1. Y2LuLaO6 in Cm, No. 8: PBEsol (remark: doubtful: the cell and its end members may not have kept one structure) energy of mixing ΔE_mix (reference states: LaYO3 and LuYO3, both in space group C2/m) 7.200 meV atom⁻¹